At the HSE06 hybrid DFT level, orthorhombic B4N3P (Imm2) (remark: doubtful: it includes the strain energy of another functional's geometry) shows an energy of mixing from BN and BP in the Fmm2 structure of 312.6 meV/atom.